Computed values

[scalar-relativistic MP2] pair of neutral O and As atoms in vacuum, lowest electronic state found, head-on collision, by centre-of-mass energy (remark: not checked against measurements): distance of closest approach (at 1000 eV) = 0.4039 Å, distance of closest approach (at 3000 eV) = 0.2594 Å
[scalar-relativistic Hartree-Fock] pair of neutral Na and Os atoms in vacuum, lowest electronic state found, head-on collision, by centre-of-mass energy (remark: not checked against measurements; lacks spin-orbit coupling, which matters here): distance of closest approach (at 1 eV) = 2.284 Å, distance of closest approach (at 3 eV) = 1.947 Å, distance of closest approach (at 10 eV) = 1.594 Å, distance of closest approach (at 30 eV) = 1.292 Å, distance of closest approach (at 100 eV) = 1.001 Å
[scalar-relativistic MP2] an isolated pair of neutral La and W atoms, lowest electronic state found, head-on collision, by centre-of-mass energy (remark: not checked against measurements; lacks spin-orbit coupling, which matters here; far from CCSD(T), as second order isn't enough): distance of closest approach (at 1 eV) = 1.827 Å, distance of closest approach (at 3 eV) = 1.770 Å, distance of closest approach (at 10 eV) = 1.654 Å
[scalar-relativistic LDA] pair of neutral Be and Zn atoms in vacuum, lowest electronic state found, head-on collision, by centre-of-mass energy (remark: not checked against measurements): distance of closest approach (at 1000 eV) = 0.2982 Å, distance of closest approach (at 3000 eV) = 0.1813 Å
[scalar-relativistic r2SCAN] pair of neutral Ne and Lu atoms in vacuum, lowest electronic state found, head-on collision, by centre-of-mass energy (remark: not checked against measurements): distance of closest approach (at 1000 eV) = 0.505 Å, distance of closest approach (at 3000 eV) = 0.3463 Å
[scalar-relativistic Hartree-Fock] pair of neutral Ge and Zr atoms in vacuum, lowest electronic state found, head-on collision, by centre-of-mass energy (remark: not checked against measurements): distance of closest approach (at 1000 eV) = 0.616 Å, distance of closest approach (at 3000 eV) = 0.4358 Å
[scalar-relativistic MP2] pair of neutral Co and Lu atoms in vacuum, lowest electronic state found, head-on collision, by centre-of-mass energy (remark: not checked against measurements; less sure, as one determinant describes the pair poorly): distance of closest approach (at 100 eV) = 1.028 Å, distance of closest approach (at 300 eV) = 0.834 Å
[scalar-relativistic PBE0] pair of neutral Mo and Pt atoms in vacuum, lowest electronic state found, head-on collision, by centre-of-mass energy (remark: not checked against measurements): distance of closest approach (at 300 eV) = 0.959 Å, distance of closest approach (at 1000 eV) = 0.727 Å, distance of closest approach (at 3000 eV) = 0.533 Å
[scalar-relativistic Hartree-Fock] pair of neutral S and Cs atoms in vacuum, lowest electronic state found, head-on collision, by centre-of-mass energy (remark: not checked against measurements): distance of closest approach (at 1 eV) = 2.211 Å, distance of closest approach (at 3 eV) = 2.049 Å, distance of closest approach (at 10 eV) = 1.763 Å, distance of closest approach (at 30 eV) = 1.469 Å, distance of closest approach (at 100 eV) = 1.154 Å, distance of closest approach (at 300 eV) = 0.853 Å
[scalar-relativistic MP2] an isolated pair of neutral H and V atoms, lowest electronic state found, head-on collision, by centre-of-mass energy (remark: not checked against measurements): distance of closest approach (at 1 eV) = 1.129 Å, distance of closest approach (at 3 eV) = 1.033 Å, distance of closest approach (at 10 eV) = 0.848 Å, distance of closest approach (at 30 eV) = 0.640 Å, distance of closest approach (at 100 eV) = 0.4354 Å, distance of closest approach (at 300 eV) = 0.2803 Å
[scalar-relativistic CCSD(T)] pair of neutral Kr and Cs atoms in vacuum, lowest electronic state found, head-on collision, by centre-of-mass energy (remark: not checked against measurements): distance of closest approach (at 1 eV) = 2.799 Å, distance of closest approach (at 3 eV) = 2.454 Å, distance of closest approach (at 10 eV) = 2.057 Å, distance of closest approach (at 30 eV) = 1.682 Å, distance of closest approach (at 100 eV) = 1.287 Å, distance of closest approach (at 300 eV) = 0.969 Å
[scalar-relativistic Hartree-Fock] pair of neutral V and Os atoms in vacuum, lowest electronic state found, head-on collision, by centre-of-mass energy (remark: not checked against measurements): distance of closest approach (at 300 eV) = 0.845 Å, distance of closest approach (at 1000 eV) = 0.634 Å, distance of closest approach (at 3000 eV) = 0.4546 Å
[scalar-relativistic LDA] pair of neutral Si and Sr atoms in vacuum, lowest electronic state found, head-on collision, by centre-of-mass energy (remark: not checked against measurements): distance of closest approach (at 1000 eV) = 0.513 Å, distance of closest approach (at 3000 eV) = 0.3372 Å
[scalar-relativistic LDA] an isolated pair of neutral Au atoms, lowest electronic state found, head-on collision, by centre-of-mass energy (remark: not checked against measurements): distance of closest approach (at 1000 eV) = 0.791 Å, distance of closest approach (at 3000 eV) = 0.596 Å
[scalar-relativistic MP2] pair of neutral P and Cr atoms in vacuum, lowest electronic state found, head-on collision, by centre-of-mass energy (remark: not checked against measurements; less sure, as one determinant describes the pair poorly): distance of closest approach (at 30 eV) = 1.159 Å
[scalar-relativistic PBE0] pair of neutral C and In atoms in vacuum, lowest electronic state found, head-on collision, by centre-of-mass energy (remark: not checked against measurements): distance of closest approach (at 1 eV) = 1.612 Å, distance of closest approach (at 3 eV) = 1.515 Å, distance of closest approach (at 10 eV) = 1.331 Å, distance of closest approach (at 30 eV) = 1.105 Å, distance of closest approach (at 100 eV) = 0.841 Å, distance of closest approach (at 300 eV) = 0.630 Å
[scalar-relativistic MP2] an isolated pair of neutral Ne and Te atoms, lowest electronic state found, head-on collision, by centre-of-mass energy (remark: not checked against measurements): distance of closest approach (at 1 eV) = 2.280 Å, distance of closest approach (at 3 eV) = 1.879 Å, distance of closest approach (at 10 eV) = 1.498 Å, distance of closest approach (at 30 eV) = 1.235 Å, distance of closest approach (at 100 eV) = 0.976 Å, distance of closest approach (at 300 eV) = 0.739 Å
[scalar-relativistic CCSD(T)] pair of neutral N and Cs atoms in vacuum, lowest electronic state found, head-on collision, by centre-of-mass energy (remark: not checked against measurements): distance of closest approach (at 1000 eV) = 0.4607 Å, distance of closest approach (at 3000 eV) = 0.2954 Å
[scalar-relativistic ωB97M-V] pair of neutral O and Ta atoms in vacuum, lowest electronic state found, head-on collision, by centre-of-mass energy (remark: not checked against measurements; lacks spin-orbit coupling, which matters here): distance of closest approach (at 1 eV) = 1.296 Å, distance of closest approach (at 3 eV) = 1.267 Å, distance of closest approach (at 10 eV) = 1.190 Å, distance of closest approach (at 30 eV) = 1.058 Å, distance of closest approach (at 100 eV) = 0.862 Å
[scalar-relativistic ωB97M-V] an isolated pair of neutral Mo and Os atoms, lowest electronic state found, head-on collision, by centre-of-mass energy (remark: not checked against measurements; lacks spin-orbit coupling, which matters here): distance of closest approach (at 1 eV) = 1.707 Å, distance of closest approach (at 3 eV) = 1.653 Å, distance of closest approach (at 10 eV) = 1.534 Å, distance of closest approach (at 30 eV) = 1.373 Å, distance of closest approach (at 100 eV) = 1.158 Å
[scalar-relativistic LDA] pair of neutral Ne and Bi atoms in vacuum, lowest electronic state found, head-on collision, by centre-of-mass energy (remark: not checked against measurements; lacks spin-orbit coupling, which matters here): distance of closest approach (at 1 eV) = 2.245 Å, distance of closest approach (at 3 eV) = 1.890 Å, distance of closest approach (at 10 eV) = 1.550 Å, distance of closest approach (at 30 eV) = 1.288 Å, distance of closest approach (at 100 eV) = 1.019 Å
[scalar-relativistic PBE0] pair of neutral K and Sr atoms in vacuum, lowest electronic state found, head-on collision, by centre-of-mass energy (remark: not checked against measurements): distance of closest approach (at 1000 eV) = 0.549 Å, distance of closest approach (at 3000 eV) = 0.3766 Å
[scalar-relativistic LDA] an isolated pair of neutral O and Sb atoms, lowest electronic state found, head-on collision, by centre-of-mass energy (remark: not checked against measurements): distance of closest approach (at 1000 eV) = 0.469 Å, distance of closest approach (at 3000 eV) = 0.3029 Å
[scalar-relativistic MP2] pair of neutral Rh and Tl atoms in vacuum, lowest electronic state found, head-on collision, by centre-of-mass energy (remark: not checked against measurements; lacks spin-orbit coupling, which matters here): distance of closest approach (at 30 eV) = 1.515 Å, distance of closest approach (at 100 eV) = 1.252 Å
[scalar-relativistic ωB97M-V] pair of neutral Be and Kr atoms in vacuum, lowest electronic state found, head-on collision, by centre-of-mass energy (remark: not checked against measurements): distance of closest approach (at 1000 eV) = 0.334 Å, distance of closest approach (at 3000 eV) = 0.1957 Å
[scalar-relativistic Hartree-Fock] an isolated pair of neutral Fe and Au atoms, lowest electronic state found, head-on collision, by centre-of-mass energy (remark: not checked against measurements): distance of closest approach (at 1 eV) = 2.027 Å, distance of closest approach (at 3 eV) = 1.891 Å, distance of closest approach (at 10 eV) = 1.661 Å, distance of closest approach (at 30 eV) = 1.413 Å, distance of closest approach (at 100 eV) = 1.113 Å, distance of closest approach (at 300 eV) = 0.871 Å
[scalar-relativistic r2SCAN] pair of neutral F and Hf atoms in vacuum, lowest electronic state found, head-on collision, by centre-of-mass energy (remark: not checked against measurements): distance of closest approach (at 300 eV) = 0.689 Å, distance of closest approach (at 1000 eV) = 0.4901 Å, distance of closest approach (at 3000 eV) = 0.3353 Å
[scalar-relativistic ωB97M-V] pair of neutral He and Ar atoms in vacuum, lowest electronic state found, head-on collision, by centre-of-mass energy (remark: the same calculation in r2SCAN missed its lab check on noble gases' repulsion below 80 eV): distance of closest approach (at 1 eV) = 1.873 Å, distance of closest approach (at 3 eV) = 1.576 Å, distance of closest approach (at 10 eV) = 1.223 Å, distance of closest approach (at 30 eV) = 0.859 Å, distance of closest approach (at 100 eV) = 0.547 Å, distance of closest approach (at 300 eV) = 0.3588 Å
[scalar-relativistic ωB97M-V] pair of neutral C and Bi atoms in vacuum, lowest electronic state found, head-on collision, by centre-of-mass energy (remark: not checked against measurements; lacks spin-orbit coupling, which matters here): distance of closest approach (at 1 eV) = 1.567 Å, distance of closest approach (at 3 eV) = 1.503 Å, distance of closest approach (at 10 eV) = 1.364 Å, distance of closest approach (at 30 eV) = 1.171 Å, distance of closest approach (at 100 eV) = 0.914 Å
[scalar-relativistic LDA] pair of neutral He and Pd atoms in vacuum, lowest electronic state found, head-on collision, by centre-of-mass energy (remark: not checked against measurements): distance of closest approach (at 1000 eV) = 0.2722 Å, distance of closest approach (at 3000 eV) = 0.1534 Å
[scalar-relativistic r2SCAN] pair of neutral O and Cu atoms in vacuum, lowest electronic state found, head-on collision, by centre-of-mass energy (remark: not checked against measurements): distance of closest approach (at 1 eV) = 1.297 Å, distance of closest approach (at 3 eV) = 1.245 Å, distance of closest approach (at 10 eV) = 1.131 Å, distance of closest approach (at 30 eV) = 0.969 Å, distance of closest approach (at 100 eV) = 0.750 Å, distance of closest approach (at 300 eV) = 0.559 Å
[scalar-relativistic r2SCAN] pair of neutral Li and B atoms in vacuum, lowest electronic state found, head-on collision, by centre-of-mass energy (remark: not checked against measurements): distance of closest approach (at 1 eV) = 1.389 Å, distance of closest approach (at 3 eV) = 1.226 Å, distance of closest approach (at 10 eV) = 0.928 Å, distance of closest approach (at 30 eV) = 0.635 Å, distance of closest approach (at 100 eV) = 0.4117 Å, distance of closest approach (at 300 eV) = 0.2525 Å